With optB86b-vdW, we obtain for TlSbS2 (C2/c) a total magnetic moment per atom of 0.00 Bohr magnetons per atom.